DFT results

Q: What does PBEsol ΔSCF on r2SCAN+rVV10 geometries give for an F atom (bonded to Si of the surface; one of 2 alike) of reacted SF4 (split into F2S (with no bond to the surface) and 2 × F (on Si)) on Si(100)-2×1 surface saturated with H–Si–Si–OH dimers, all oriented the same way within a row (adsorbed at a surface density of 0.85 × 10¹⁴ per cm²) (remark: its lab check passed, but had no case like this; the surface is metastable, as it has a lower form; other products may be lower)?
A: The EB(F 1s) (adsorbate-free surface E_vac = 0, calibrated to one experimental line) is 690.28 eV.

Task: estimate the RPBE + harmonic transition-state theory on rescaled r2SCAN geometries and vibrations result for migration of the P interstitial in Ti (P6_3/mmc, No. 194) (in the (001) plane, along the fastest axis) (remark: not checked against measurements; most of the impurity would be trapped at vacancies, so a measured diffusivity would be lower; reaching this path from the most stable site may cost more).
Answer: base-10 logarithm of the diffusivity D (m²/s) at 100 °C -16.0, base-10 logarithm of the diffusivity D (m²/s) at 400 °C -11.4, base-10 logarithm of the diffusivity D (m²/s) at 800 °C -9.2, diffusion activation energy Q (from the slope of the Arrhenius plot at 400 °C) 0.77 eV and log10 of the diffusion pre-exponential factor D0 (m²/s) at 400 °C -5.6

Task: estimate the transition-state theory on r2SCAN+rVV10 result for a single Zn adatom on 4H-SiC(0001), with one H on each top Si atom (remark: this method missed its lab check on barriers; a barrier under about 0.01 eV isn't resolved; the prefactor is assumed, and may be tenfold off; only a scale, as the barrier is under 3 kT).
Answer: hopping rate per path in the easiest direction at 25 °C 5.5e+12 s⁻¹, hopping rate per path in the easiest direction at 100 °C 7.1e+12 s⁻¹, hopping rate per path in the easiest direction at 250 °C 1e+13 s⁻¹ and hopping rate per path in the easiest direction at 400 °C 1.3e+13 s⁻¹

Task: estimate the B3LYP-D4/C-PCM result for intermediate INT1 of aqueous-phase Si–N bond scission by OH⁻ in the Si3N4 model cluster Si(OH)3-NHSiH3 (2 further explicit waters, etchant at 1 mol/L, associative path; at this point: adduct).
Answer: Si–N_LG distance (LG: leaving group) 1.745 Å

Q: What does DD-PBE0 on HSE06 geometries give for the vacancy-C pair (Vac_{B}–C_{N}) in c-BN (charge 0, spin 1, about C3v symmetry, nucleus: N with 4 B at 1.56 to 1.58 Å, 2.46 Å from the atom with the most spin, mean of 6 alike)?
A: The isotropic part of the nitrogen-14 hyperfine tensor is 3.12 MHz, the dipolar hyperfine coupling T of ¹⁴N (A∥ = A_iso + 2T) is 1.21 MHz, the ¹⁴N NQCC is 0.19 MHz and the ∫(ρ↑ − ρ↓) dV over the atom's Voronoi cell is 0.037 electrons.

Task: estimate the r2SCAN+rVV10 result for the band of the bend of OH bonded to Si (mixed with the Si-O stretch of OH bonded to Si; motion of the slab's own bonds; the lower in wavenumber of 2 such; one mode per cell) at the reacting site before the step O-SiMe3* + Sn(NMe2)4 → O-Sn(NMe2)3* + SiMe3(NMe2) (earlier: SiMe3(NMe2) binds at O-H and loses NMe2 as HNMe2) on α-cristobalite SiO2(101) surface with 4.9 single silanol groups per nm² (simulation cell of 1.6 nm²) (remark: such values missed their lab check in r2SCAN+rVV10).
Answer: band position (harmonic approximation) 886 1/cm

Q: What does LAK on r2SCAN geometries give for a Zn atom (bonded to 4 O; 3.75 Å from the defect) at an O vacancy (charge +2; the missing O was bonded to 1 In and 3 Zn; nearest metals Zn at 1.8 Å, Zn at 2.0 Å, In at 2.7 Å, Zn at 2.7 Å and In at 3.3 Å) in indium zinc oxide (amorphous, 2 In per 1 Zn) (remark: such values missed their lab check; a learned potential made the glass)?
A: The ⁶⁷Zn quadrupole coupling constant (C_Q) is -24.1 MHz.

Task: estimate the PBE0-D3(BJ)//ωB97X-D3(BJ) result for the reactant complex of the gas-phase ligand exchange Zr(N(CH3)2)4 + Zn(C2H5)2 → Zr(N(CH3)2)3(C2H5) + Zn(N(CH3)2)(C2H5) (total electron spin 0) (remark: not checked against measurements).
Answer: H_rel (298 K, separated reactants as zero) -38.0 kJ/mol

Q: What does r2SCAN meta-GGA give for regular network Al-O bond near the interface of a-SiO2 with an a-Al2O3 overlayer (0.1 Å into the amorphous Al2O3 from interface 2, total charge 0, reaction: Al-O + H2 → Al-H + H-O) (remark: one path at one site in one model; the bonds that change differ from those named; more than one step, with one saddle converged; not checked against measurements)?
A: The ΔE‡ (forward) is 1.97 eV and the activation energy of the reverse reaction is 1.10 eV.

Task: estimate the r2SCAN+rVV10 result for the etch step *AsH + HCl(g) → Cl (on 1 Ga) + *AsH-H (HCl splitting its H-Cl bond) on GaAs(110) with one OH on each top Ga and one H on each top As (cell area 1.35 nm²) (remark: not checked against measurements; the surface is metastable, as it has a lower form).
Answer: reaction energy referenced to the separated reactants -0.19 eV

Q: What does rev-vdW-DF2 give for the band of the bend of CH bonded to two C and Ru (mixed with the bend of CH bonded to two C; skeletal bend at CH bonded to two C and Ru; the 5th highest in wavenumber of 6 such; 2 modes per cell) at the reacting site before the step C5H5* + H* → CpH (earlier: CpH dissociates at a bond to H) on clean (0001) surface of ruthenium (simulation cell of 1.0 nm²) (remark: such values missed their lab check in r2SCAN+rVV10)?
A: The intensity-weighted band center in the harmonic approximation is 759 1/cm.

Q: What does r2SCAN meta-GGA give for the N-Hf pair (N_{O}–Hf_{Al}) in rhombohedral perovskite LaAlO3 (charge state 0, C1 symmetry) (remark: the structure changed as it relaxed)?
A: The N–Al bond length at the defect is 1.859 Å and the net integrated spin magnetization is 0 μB.

Task: estimate the HSE06 hybrid DFT result for S on O's site next to a vacancy of Zn in wurtzite ZnO (P63mc) (charge -1, spin 1/2, about Cs symmetry, nucleus: O with 3 Zn at 1.90 Å, 2.99 Å from the atom with the most spin) (remark: this charge is never the stable one).
Answer: smallest-magnitude principal value of the ¹⁷O hyperfine tensor -4.00 MHz, ¹⁷O HFC principal value Aii (second largest in magnitude) -4.09 MHz, ¹⁷O HFC principal value Aii (greatest in magnitude) -53.3 MHz and core correction A1c to the ¹⁷O Fermi-contact hyperfine coupling 14.2 MHz

Q: What does r2SCAN on r2SCAN+rVV10 geometries give for a surface Ti atom (bonded to 7 Si, and to O of the adsorbate; level with the adsorbate-free surface's top heavy atom; one of 2 alike) beside intact adsorbed Mo(CO)6 on clean (001) face of TiSi2 in the C54 structure (adsorbed at a surface density of 0.64 × 10¹⁴ per cm²) (remark: the thin slab distorts; the surface is metastable, as it has a lower form; at best metastable, as a reacted form is lower)?
A: The ground-state Bader charge of Ti is 1.33 e, the Bader charge on Ti in the core-hole state, including the charge of the hole is 0.93 e and the peak-to-peak variation of the initial-state titanium 2p3/2 shift among like atoms is 0.08 eV.

Task: estimate the LAK on r2SCAN geometries result for an O atom (neighbours Ga at 1.86 Å (which has 3 O), Zn at 1.92 Å (4 O), Ga at 1.94 Å (5 O); 4.65 Å from the defect) at an O vacancy holding one H (charge 0; as H on metal; the missing O was bonded to 3 Ga; nearest metals Ga at 2.2 Å, Ga at 2.3 Å, Ga at 2.4 Å, Ga at 2.7 Å and Zn at 3.0 Å) in gallium zinc oxide (amorphous, 2 Ga per 1 Zn) (remark: not checked against measurements; a learned potential made the glass; this form is never the stable one in HSE06).
Answer: ¹⁷O isotropic hfcc -77.0 MHz, ¹⁷O hyperfine principal value (smallest in magnitude) -59.0 MHz, intermediate-magnitude principal component of the oxygen-17 hyperfine interaction -60.0 MHz and principal ¹⁷O HFCC (largest in magnitude) -111 MHz

Q: What does r2SCAN on HSE06 geometries give for the Ti-Al pair (Ti_{Hf}–Al_{Si}) in zircon-type HfSiO4 (charge 0, spin 1/2, about Cs symmetry, nucleus: O with 1 Si at 1.63 Å and 2 Hf at 2.11 to 2.29 Å, 2.85 Å from the atom with the most spin, mean of 2 alike) (remark: the sign means little, as η is near 1)?
A: The electric quadrupole interaction constant eQV_zz/h of O-17 is 2.61 MHz.

Task: estimate the HSE06 on r2SCAN geometries result for H-doped rutile GeO2 (P42/mnm) with 3.12% of the O sites substituted (2.2×10²¹ cm⁻³) (periodic charge-neutral doping, pristine r2SCAN lattice constants, SOC not included) (remark: this method missed its lab check; dopant states pin the Fermi level, so the carrier count is an estimate).
Answer: optical effective mass for E ∥ c (pure host, rigid bands, equal electron count) 0.355 m₀ and m_opt,⊥c (undoped host, RBA, matched electron concentration) 0.450 m₀

Task: estimate the TASK result for an added N atom at a regular Si-Si bond near the Si4O5N2/Si(001) interface (0.1 Å deep in a-Si4O5N2, measured from interface 2) (remark: one site in one model; one charge is only metastable; the defect moves or rebonds away from this site; the same calculation in HSE06 missed its lab check).
Answer: trap energy ET − EV for the +1/0 transition, referenced to the Si valence band -0.08 eV

Task: estimate the LAK on r2SCAN geometries result for an O atom (bonded to 3 In; 3.60 Å from the defect) at interstitial H (charge +1; as a hydroxyl; nearest metals In at 2.4 Å, In at 2.7 Å, In at 2.8 Å, In at 2.9 Å and In at 3.7 Å) in amorphous In2O3 (remark: such values missed their lab check; a learned potential made the glass).
Answer: ¹⁷O quadrupolar coupling constant C_Q 5.88 MHz

Q: What does HSE06 hybrid DFT give for a Ge vacancy near the SiO2/relaxed Si0.25Ge0.75(001) interface (depth in Si0.25Ge0.75 = 6.1 Å relative to interface 2, first-shell neighbours 3×Ge, 1×Si) (remark: one site in one model; a nearby site is lower; a lower state of another sort isn't counted; this method missed its lab check)?
A: The vertical CTL from q = -2 to q = -3 with respect to the Si0.25Ge0.75 VBM is 0.97 eV, the energy gained by relaxing the defect in charge state -3 from the geometry of charge state -2 is 0.16 eV, the vertical CTL from q = -3 to q = -2 with respect to the Si0.25Ge0.75 VBM is 0.72 eV, the energy gained by relaxing the defect in charge state -2 from the geometry of charge state -3 is 0.08 eV and the configuration-coordinate difference ΔQ between the -2 and -3 charge states is 2.8 amu^½ Å.

Q: What does r2SCAN meta-GGA give for the substitutional-interstitial V-O pair (V on the Cu site) in Cu (Fm-3m, No. 225) (supercell of 108 sites, pair distance 1.80 Å, 4 shared host neighbours, O with 5 neighbouring Cu) (remark: not checked against measurements)?
A: The binding energy of the complex (positive if association is favoured) is 1.037 eV.

Task: estimate the r2SCAN with HSE06 band edges + a polaron self-interaction correction result for a K atom occupying a Zn lattice site in cubic Zn<sub>4</sub>SeS<sub>3</sub> (P-43m) (an ordered alloy) (remark: such peaks were too low in GaN; this method missed its lab check on levels).
Answer: PL peak position for radiative electron capture by the 0 charge state 1.83 eV

Task: estimate the RPBE//rev-vdW-DF2 result for *(CH3)3CNH2 → *CH3C(CH2)(CH3)NH2 + *H on Mo(110) predosed with fluorine to 10.7 atoms nm⁻² (A = 1.12 nm²) (remark: the layer has a lower arrangement that the search missed; the layer rearranges into a higher form than its reference, and a lower one may exist; any barrier to entering the layer is left out).
Answer: TS energy vs. gas-phase reactant 0.87 eV

Task: estimate the B2GP-PLYP-D3(BJ)//ωB97X-D3(BJ) result for the gas-phase dissociation La(OH)(OiPr)2 → La(OiPr)2 + OH (remark: not checked against measurements).
Answer: bond dissociation energy D_0 5.06 eV

Q: What does RPBE on rescaled r2SCAN geometries give for B in an interstitial position (B_{i}) in NbC (Fm-3m, No. 225) (ground-state configuration, B adjacent to 3 C and 1 Nb, for B2H6 reacting to give dissolved B and free H2) (remark: not checked against measurements; the defect's cell may have distorted, which slightly raises its energy)?
A: The solution energy E_sol excluding zero-point energy is 3.24 eV and the energy of solution corrected for zero-point vibrations using r2SCAN frequencies is 2.94 eV.

Q: What does HSE06-D3(BJ)//r2SCAN+rVV10 give for the reaction Ni* + ZrCl4(g) → [1 Zr in Ni's place, with 2 Cl adsorbed]* + NiCl2(g) at a top Ni atom (originally bonded to 5 O) on clean NiO(100) slab (cell area 1.38 nm²) (remark: not checked against measurements)?
A: The conversion-step reaction energy (negative = exothermic) is -1.76 eV.

Q: What does RPBE//r2SCAN+rVV10 give for bare Nb(110) following nitrogen adsorption, 6.5 × 10¹⁴ cm⁻² N added (cell area 0.92 nm²) (remark: a rebuilt layer, which a real surface needn't reach; r2SCAN+rVV10 missed its lab check on level shifts)?
A: The φ is 3.94 eV and the ΔWF vs. unmodified surface is -0.44 eV.

Q: What does r2SCAN meta-GGA give for a Ga atom (neighbours O at 1.87, 1.90 and 1.92 Å; H at 1.57 Å; nearest metal Zn at 3.00 Å; 1.57 Å from the defect) at an O vacancy holding one H (charge +1; as H on metal; the missing O was bonded to 2 Ga and 1 Zn; nearest metals Ga at 1.6 Å, Zn at 2.6 Å, Ga at 2.7 Å, Ga at 2.9 Å and Ga at 3.1 Å) in amorphous phase of In-Ga-Zn-O with 1:2:1 cation stoichiometry (remark: not checked against measurements; a learned potential made the glass; without the cell's charged background, about 0.2 eV higher per unit of positive charge; with the core hole its sign may differ)?
A: The ΔEB(Ga 1s, initial state) with respect to the pristine-film Ga average is 0.40 eV and the initial-state Ga 1s core-level binding energy shift relative to the same atom in the defect-free structure is 0.32 eV.

Q: What does r2SCAN+rVV10 give for a substitutional Pd impurity at the Sb site (Pd_{Sb}) in BiSbTe3 (P2/m, No. 10) (alloy with ordered site occupancies)?
A: The dNN(Pd–Te) at q = 0 is 2.73 Å, the off-center distance of the Pd dopant, charge state 0 is 0.24 Å, the dNN(Pd–Te) at q = -1 is 2.69 Å, the off-center distance of the Pd dopant, charge state -1 is 0.25 Å, the dNN(Pd–Te) at q = -3 is 2.63 Å and the off-center distance of the Pd dopant, charge state -3 is 1.63 Å.

Task: estimate the r2SCAN+rVV10 result for RP-phase Ba3Hf2O7 (film with +2% equibiaxial strain in the (001) plane, I4/mmm symmetry, Ruddlesden-Popper prototype cell axes, a ≤ b) (remark: this method missed its lab check; functionals give different space groups; r2SCAN+rVV10 missed a lab check of how strain shifts anatase's soft mode).
Answer: Δε_soft/ε_ion along a 0.56 and fractional soft-mode contribution to ε_ion along b 0.56

Q: What does DD-PBE0 give for an interstitial O2 molecule in amorphous Ga2O3 (remark: a learned potential made the glass; not checked against measurements; only 4 of 8 sites gave a value; it may sooner change its charge at most sites; a lower hop is often missed; one hop doesn't show how mobile it is; the sites that gave a value needn't be typical)?
A: The spread (1σ) over sites adjacent to voids in the lowest barrier for an elementary O2 diffusion step at charge 0 is 0.79 eV.

Task: estimate the harmonic transition-state theory on RPBE//rev-vdW-DF2 result for the bond-breaking step O3* → O2* + oxygen adatom on iridium (111) with a preadsorbed CO density of 7.8 nm⁻² (A = 1.03 nm²) (remark: the layer rearranges into a higher form than its reference, and a lower one may exist; no saddle, as the path falls straight to the products).
Answer: log10 of the reverse rate coefficient in s⁻¹ per surface site at 300 °C, for unit coverages of the reacting species -3.5 and base-10 logarithm of the reaction probability per incident gas molecule at 300 °C, if not blocked by the layer 0.0